AgAuGa2Se4 (I-4, #82), Na on the Ag site (Na_{Ag}), 1 in 5; PET-OMat-S (machine-learned potential); substitution energy: -1.5 eV
fergusonite lanthanum orthoniobate (C2/c, #15), As on the Nb site (As_{Nb}), 1 in 4; r2SCAN+rVV10; substitution energy: 5.0 eV
BaPd2Sb2 (P4/nmm), Bi substituting for Sb (4-fold site), 1 in 12; PET-OMat-S (machine-learned potential); substitution energy: 0.4 eV
Ca5Pd2Ge (Fmmm, #69), Cu on the Pd site (Cu_{Pd}), 1 in 8; PET-OMat-S (machine-learned potential); substitution energy: 1.3 eV
β-indium(II) selenide, Al on the Se site (Al_{Se}), 1 in 16; vdW-DF2 (remark: doubtful: it includes the strain energy of another functional's geometry); substitution energy: 2.3 eV
LaMn4Al8 (C2/m), Zn substituting for Al (10-fold site), 1 in 16; BEEF-vdW (remark: not the ground state; doubtful: it includes the strain energy of another functional's geometry); substitution energy: 0.6 eV
TiAl3-type VPt3, Ir on the vanadium site (Ir_{V}), 1 in 8; r²SCAN; substitution energy: 1.9 eV
La2Sc (R32), Sr substituting for La (next to 6 La and 6 Sc), 1 in 16; r2SCAN+SOC (remark: doubtful: it includes the strain energy of another functional's geometry); substitution energy: 0.6 eV
Ti3InN (R-3m), Cd substituting for Ti, 1 in 21; SOGGA11 (remark: doubtful: it includes the strain energy of another functional's geometry); substitution energy: 2.6 eV
MgSc5 (P-6m2), Mn substituting for Sc (site 1 of 3), 1 in 20; BEEF-vdW (remark: doubtful: it includes the strain energy of another functional's geometry); substitution energy: 0.3 eV
cubic TiS2 (Fd-3m), Ca substituting for Ti, 1 in 16; GGA-PBEsol; substitution energy: 1.7 eV
Mo7CrN8 (P3m1, #156), Bi on the Mo site (Bi_{Mo}) (site 3 of 3), 1 in 14; r²SCAN; substitution energy: 5.9 eV